1. Cd4S3Te in P3m1, Cl_S defect (site 2 of 3), 1-in-12 replacement: r2SCAN+D3(BJ) (remark: doubtful: it includes the strain energy of another functional's geometry) ΔE_sub 0.72 eV
2. InCuO2 in P63/mmc, Sn_In defect, -3.6% equibiaxial strain parallel to (0001), Sn doping level 12.5%: LDA calculated energy gap between occupied and unoccupied states 0.000 eV
3. RhPt in R-3m, (10-10) surface, 6.3 Å film: PBE N(E) within ~0.2 eV of EF 1.770 states/eV per atom
4. wurtzite SnC in P63mc, Sb_Sn defect, 1-in-18 replacement: optB88-vdW ΔE_sub 2.02 eV
5. In3Sc4N7 in P-1, Se_N defect (next to 3 In and 3 Sc), 1-in-14 replacement: SevenNet-l3i5 (machine-learned potential) ΔE_sub 2.01 eV
6. MoSi2-type CuHf2, Zr_Hf defect, -0.8% equibiaxial strain parallel to (001), Zr doping level 10%: r2SCAN N(E) within ~0.4 eV of EF 0.516 states/eV per atom
7. B2NAs in Cm, (010) slab, 7.0 Å thin film: PBE mean nearest-neighbour (NN) spacing 1.616 Å, slab thickness d between the centres of the outermost atoms 6.391 Å, shortest interatomic distance 1.437 Å
8. CdSe in Cmc21, neutral Cd_i defect, biaxial ε∥ = -0.8% on (11-20), 32 atoms/cell: HSE06@PBE calculated energy gap between occupied and unoccupied states 0.614 eV
9. NbPS in Immm: r2SCAN N(E) within ~0.2 eV of EF 0.472 states/eV per atom
10. Zn2MgO3 in Cmc21, (100) slab, 9.7 Å thin film: PBEsol ionization potential (IP) 6.42 eV
11. MoW3S4Te4 in P3m1, neutral V_W defect (site 2 of 3), 36-atom supercell: PBE+D3(BJ) (remark: doubtful) total magnetic moment per cell 0.104 μ_B, largest local spin magnetic moment μ_spin 0.013 μ_B
12. Ti3ZrO8 in P2, neutral V_O defect (site 1 of 4), 24-atom supercell: PBEsol calculated widest gap in the density of states around EF 2.395 eV, calculated energy gap between occupied and unoccupied states 0.392 eV